HfSnMoS6, 2D form
functional: PET-OMAD-S (machine-learned potential)
remark: doubtful: the cell and its end members may not have kept one structure
energy of mixing from HfSn2S6 and HfMo2S6 as such sheets: 61.99 meV/atom